Calculated properties

(2,4-dimethylpentadienyl)(ethylcyclopentadienyl)ruthenium adsorbed on bare α-MoO3(010), molecularly adsorbed at 0.77 per nm² / r2SCAN+rVV10 (remark: the gap nearly closes, so it's sensitive to the cell and method) / deformation energy of the substrate 0.11 eV / adsorbate preparation energy 0.30 eV / interaction energy between the distorted adsorbate and distorted surface -1.52 eV / nonlocal vdW term of the adsorption energy -0.51 eV
wurtzite ZnO (P63mc), Cu on Zn's site next to S on O's site, in its lowest form at each charge / HSE06 (remark: not checked against measurements) / (1+/0) charge transition level above the VBM 0.51 eV / pressure derivative of the (+1/0) level position above the valence-band maximum -6 meV/GPa / rate of change with pressure of E_C − E_T for the (+1/0) level 22 meV/GPa
ZrO2:Be (Pca2₁, 3.12% cation-site substitution, 1.56% of O sites vacant for charge balance), (001) layer, 0% biaxial strain, one quasi-random Zr31BeO63 structure, lowest polarization-inversion path found with no constraint on the path, 32 formula units / PBEsol (remark: not checked against measurements) / transition-state energy for polarization switching, relative to the initial polar state 17.1 meV per formula unit
Pt (Fm-3m), interstitial phosphorus atom (P_i), most favorable position, P 6-fold coordinated by Pt / r²SCAN (remark: run without spin, though r2SCAN would give the crystal moments) / ħω_min of the three P normal modes (frozen host) 54 meV / intermediate ħω of the three localized P modes in a rigid host lattice 54 meV / highest of the three localised-mode energies of phosphorus (frozen host) 54 meV
a Si dangling bond (backed by two Si and one O) with Sb in place of the Si near the interface of HfO2 on Si(001), 0.6 Å into the Si from interface 2, the lower (001) face of Si against HfO2 / HSE06 (remark: one site in one model) / total spin magnetization in charge state -1 1 μB / shortest interatomic distance from the Sb atom to a bonded neighbour, Si, charge state -1 2.547 angstrom / q_IAO(Sb), charge state -1 0.13 e / largest Hirshfeld atomic magnetic moment, on Sb, in charge state -1 0.61 μB
atomic O on the TiN(100) surface, O at its most stable site, 1.4 atoms/nm² / rev-vdW-DF2 / maximum host-atom displacement Δr_max 0.65 angstrom / elastic strain energy stored in the host lattice 1.73 eV
uncovered (0001) face of ruthenium, band of the symmetric C-H stretch of CH3 bonded to three Ru (one mode per cell) at the reacting site before the step Me* + H* → CH4 (earlier: CH4 dissociates at a bond to H), computational cell 1.0 nm² in area / rev-vdW-DF2 (remark: not checked against measurements) / absolute IR intensity A per cell (E-field perpendicular to the surface) 0.1 km/mol
TiB2 (P6/mmm), indium atom occupying a titanium lattice site (In_Ti) / RPBE on r2SCAN geometries (remark: not checked against measurements; may not be converged with the cell's size) / defect formation energy of dissolved In, chemical potentials fixed by bulk In and bulk Ti 6.79 eV
interstitial H near the interface of SiO2 on Ge(001), 5.6 Å into the amorphous SiO2 from interface 2, bonded to 1 O at charge +1, bonded to 1 Si at charge -1 / HSE06 (remark: one site in one model; shallow levels aren't counted; its depth differs with its charge) / stable charge state throughout the Ge band gap 1 e
a layer of atomic H on the Si/Ti-terminated Ti5Si3(0001) surface, 10.4 H atoms/nm² / rev-vdW-DF2 (remark: this method missed its lab check on pure metals) / average adsorption energy per H atom with respect to ½ H2(g), negative for exothermic adsorption -0.38 eV
RuSi (Pm-3m), vacancy-mediated migration of hafnium, occupying the Si lattice site, associated with a missing Si atom / RPBE on r2SCAN geometries (remark: not checked against measurements) / solute–vacancy binding enthalpy at 0 K (positive when the pair is bound) 0.22 eV
bare α-Al2O3(0001), etch step COF2(g) → COF (on 1 Al and 1 O) + F (on 1 Al), with the surface's Al-Al, Al-O and Al-O parted (COF2 breaking its C-F bond), 1.37 nm² cell / r2SCAN+rVV10 / calculated thin-slab bandgap (before the etch step, surface states included) 5.36 eV / calculated gap between the highest occupied and lowest unoccupied levels of the thin slab at the TS, including surface states 4.71 eV / calculated HOMO–LUMO gap of the thin slab with the reaction products adsorbed, including surface states 5.11 eV
β-Si3N4(0001) surface with 6.0 OH/nm² and 6.0 NH/nm², one impact of a neutral 50 eV Ar atom, impinging along the normal, lateral distances 1.51 Å to H raised 1.1 Å above the top and 0.44 Å to H raised 0.5 Å above the top, 0 K slab, depths referenced to the host's top atom (positive below, negative above) / r2SCAN molecular dynamics (remark: one trajectory, not a mean) / depth of the incident particle at 0.8 fs -3.66 angstrom / depth of the incident particle at 5 fs -3.01 angstrom / depth of the incident particle at 9.2 fs -2.36 angstrom / depth of the incident particle at 13.4 fs -1.73 angstrom / depth of the incident particle at 18.4 fs -1.07 angstrom / depth of the incident particle at 24.9 fs -0.47 angstrom
a-GaZnO (Ga:Zn = 5:1), Ga atom (bonded to 4 O at 1.83 to 1.87 Å) (the highest in coupling of 3 such), quenched structure 7, no defects / r²SCAN (remark: such values missed their lab check; a learned potential made the glass) / gallium-71 quadrupolar coupling C_Q 6.6 MHz / quadrupole asymmetry parameter η 0.83
diamond cubic Si (Fd-3m), As on Si's site next to interstitial Cl, net spin 0 μB at charge +2 and 1 μB at charge +1 / HISS (remark: one charge is never the lowest (negative U); the pair isn't bound at some charges; such values missed their lab check) / vertical luminescence energy for conduction-band electron capture, initial defect charge +2 0.39 eV / optical ionization energy (vertical) for electron detrapping from charge +1 0.90 eV / vertical emission energy for recombination of a valence band hole with the defect in charge state +1 0.52 eV / vertical photoionisation energy for hole release from charge state +2 1.04 eV
V2N (P-31m), vacancy-mediated migration of sodium, occupying the V lattice site, associated with a missing V atom / r²SCAN (remark: not checked against measurements; activation energies built on it missed their lab check) / E_m (3D) 3.21 eV / energy of the highest solute–vacancy exchange transition state above the lowest-energy solute–vacancy pair 1.60 eV
rhombohedral LaAlO3, complex formed by a magnesium atom occupying an aluminum lattice site and an interstitial hydrogen atom (Mg_Al–H_i), charge 0, atom: O with 1 H at 0.99 Å, 1 Al at 1.90 Å, 1 Mg at 2.10 Å and 4 La at 2.56 to 2.98 Å, 1.0 Å from the defect / r²SCAN / ground-state Bader charge of O -1.46 e / Bader charge difference Δq of O (defective minus pristine crystal) 0.09 e
diffusion of the pair of substitutional Ag and a vacancy on Al sites along the Σ3 (112)[1-10] symmetric tilt grain boundary in L12 Al3Sc / r²SCAN (remark: not checked against measurements) / segregation energy referenced to the identical defect in bulk Al3Sc (negative values favor segregation) -0.34 eV
B-Nb2O5 (C2/c), vanadium (V, which isn't a vacancy) on Nb's site / r²SCAN (remark: this charge state isn't settled) / Bader charge on V for defect charge state q = +4 2.31 e / Bader charge on V for defect charge state q = +2 2.33 e
the reactant complex of the gas-phase protolysis Pt(CH3)(NH2)2Cp + NH3 → Pt(NH2)3Cp + CH4, singlet / PW6B95-D3(BJ)//ωB97X-D3(BJ) (remark: not checked against measurements) / relative enthalpy at 298 K (vs. separated reactants) -28.6 kJ/mol
4H-SiC, interstitial silver atom (Ag_i), 4H polytype, charge 0, spin 1/2, about Cs symmetry, nucleus: C with 4 Si at 1.79 to 1.91 Å, 1.79 Å from the atom with the most spin / HSE06 (remark: this charge is never the stable one) / A_iso(¹³C) 33.5 MHz / dipolar part of the ¹³C hyperfine interaction, (A∥ − A_iso)/2 3.64 MHz / Voronoi atomic spin population ρ 0.040 electrons / site-projected net spin of s character (PAW sphere) 0.005 electrons / N_p↑ − N_p↓ in the atom's PAW sphere 0.015 electrons
amorphous CaMgSi2O6, one H2O molecule, at one cell's bottleneck, in a ring of 4 Ca, 1 Si and 5 O atoms, centred 1.83 Å from the nearest atom of the undisturbed glass, closest contact H to O 1.47 Å / r2SCAN+rVV10 (remark: a learned potential made the glass; bonds of the glass change; for the intact gas, which may also react with the glass) / hop length d over the migration barrier 3.9 angstrom / largest net host-atom displacement for the hop across the barrier 1.7 angstrom / activation energy for that single hop out of the shallower well (coarser computational settings) 0.46 eV / single-hop migration barrier from the deeper site (coarser settings) 0.99 eV
InGaZnO4 (P2/m), W on In's site next to interstitial F, Ga and Zn ordered in rows, charge +1, spin 1/2, on the In site with 6 O at a mean 2.19 Å, about Cs symmetry, nucleus: In with 6 O at 2.12 to 2.32 Å, 3.32 Å from the atom with the most spin, mean of 2 alike / PBEsol on HSE06 geometries (remark: sensitive to the k-mesh) / Voronoi atomic spin population ρ 0.000 electrons
a free-standing (111) film of 6 cation layers cut from monoclinic (P21/c) HfO2, bare, doped with 2 Y for Hf and 1 O vacancy per 49 Å² cell, dopants in the outermost cation layer / r2SCAN+rVV10 (remark: not checked against measurements) / mean CN_eff(Y) 5.4 / average length of the bonds formed by yttrium 2.285 angstrom / average net Bader charge per Y atom 2.25 e / smallest yttrium–yttrium spacing 3.63 angstrom / shortest Y–V_O distance 1.94 angstrom / mean bond-vector change far from the dopant atoms 0.01 angstrom
gas-phase ion-pair formation e⁻ + Ge(OH)(OtBu) → Ge(OH)⁺ + OtBu⁻ + e⁻ / CCSD(T)//ωB97X-D3(BJ) (remark: not checked against measurements) / thermochemical threshold at 0 K 9.13 eV
bare AlN(10-10), C atom (bonded to O and Mo; C-O 1.14 Å, C-Mo 2.06 Å; one of 2 alike) of intact adsorbed Mo(CO)6, coverage 1.08 per nm² / PBEsol ΔSCF on r2SCAN+rVV10 geometries (remark: not checked against measurements; a bond of the surface opens) / C 1s binding energy shift referenced to the C bonded to O and Mo in gas-phase hexacarbonylmolybdenum -2.70 eV
the first intermediate in the aqueous cleavage of the Si-O bond of SiF3-OTi(OH)3 (a cluster model of a silicate of Ti) by acid hydrolysis with H3O⁺, 3 further explicit waters, etchant at 1 mol/L, associative path; at this point: adduct / B3LYP-D4/C-PCM / distance between the central Si and the leaving O 1.631 angstrom
monoclinic HfO2, complex formed by a sulfur atom occupying an oxygen lattice site and an oxygen monovacancy (S_O–V_O), at O sites with 3 Hf neighbors (average 2.08 Å) and 3 Hf neighbors (average 2.08 Å), spin moment 0 μB in the 0 charge state and 1 μB in the -1 charge state, with the 0 charge state in a metastable structure / r²SCAN (remark: one charge is never the lowest (negative U); the host also self-traps holes; such values missed their lab check) / emission FWHM at 0 K for hole capture in charge state -1 0.45 eV
a-InZnO (In:Zn = 2:1), O atom (bonded to 4 In at 2.08 to 2.33 Å), quenched structure 4, no defects / HSE06 on r2SCAN geometries (remark: such values missed their lab check; a learned potential made the glass) / ¹⁷O quadrupolar coupling constant C_Q 1.98 MHz
hexagonal GaN, complex formed by an iron atom occupying a gallium lattice site and a lithium atom occupying a gallium lattice site (Fe_Ga–Li_Ga), charge -1, spin 3, about Cs symmetry, nucleus: Ga with 4 N at 1.92 to 1.95 Å, 5.23 Å from the atom with the most spin / HSE06 (remark: a state with opposed spins is lower; not HSE06's ground state) / C_Q(⁶⁹Ga) 14.1 MHz / η 0.72 / Voronoi atomic spin population ρ -0.004 electrons / site-projected net spin of s character (PAW sphere) -0.005 electrons / N_p↑ − N_p↓ in the atom's PAW sphere -0.011 electrons / d-orbital spin population in the atom's PAW sphere 0.010 electrons
CH3CH2O adsorbed on Ir(111) precovered with 2.9 CH2CHCH2 per nm², 1.03 nm² cell / rev-vdW-DF2 (remark: the layer rearranges into a higher form than its reference, and a lower one may exist) / minimum adsorbate–surface O–Ir distance 2.00 angstrom / maximum C-H bond length within the adsorbate 1.13 angstrom / d(C–C) in the adsorbate 1.52 angstrom / C–O bond distance in the adsorbate 1.40 angstrom
SH/H-terminated Ge(100)-(2×1), one SH and one H per dimer, with the SH groups all on one side of the row, etch step (*Ge)2(*GeH)Ge(SH) + HF(g) + H2O(g) → (*Ge)2GeF(SH) + *GeH2 + H2O(g) (HF breaking the Ge-Ge dimer bond, with H2O as the proton's relay), site Ge coordinated initially by S (2.26 Å) plus Ge (2.45, 2.46, 2.50 Å), 1.28 nm² surface cell / transition-state theory on rev-vdW-DF2//r2SCAN+rVV10 (remark: r2SCAN+rVV10 missed its lab check on barriers) / base-10 logarithm of the forward rate constant in s⁻¹ at 25 °C, with the adsorbed state as the initial state -11.3 / base-10 logarithm of the forward rate constant in s⁻¹ at 250 °C, with the adsorbed state as the initial state -1.5 / base-10 logarithm of the forward rate constant in s⁻¹ at 600 °C, with the adsorbed state as the initial state 3.6